{"formula": "In₄BP₄As", "sg": "#44", "xc": "DFT-LDA", "energy of formation [eV per atom]": 0.00}